We ran r2SCAN on O trapped at a vacancy of N in TaN (P-62m) (O next to 5 Ta) and found that its shortest oxygen-tantalum distance is 2.06 Å and its distance from O to the nearest ideal N lattice site (vacant) is 0.01 Å.